Calculated properties

The (11-20) surface of MgCd2ZnS4 in R3m (6.0 Å film) was studied in HISS, where its computed energy gap equals 3.7 eV.
The Sb_P defect in AgEuP in P63/mmc (1/8 substitution) was studied in HSE06 (remark: doubtful: it includes the strain energy of another functional's geometry), where its energy of substitution equals 0.3 eV.